DFT results

Hf on Si's site next to Zr on Si's site in α-quartz SiO2 (space group P3221) (charge +1, spin 1/2, about C1 symmetry, nucleus: Zr with 6 O at 1.90 to 2.82 Å, part of the defect, 2.19 Å from the atom with the most spin) was studied in DD-PBE0 on HSE06 geometries (remark: the isotropic part is numerically unsure by about 3 MHz; the isotropic part lacks core polarization), where its isotropic ⁹¹Zr hyperfine coupling a equals 18.2 MHz.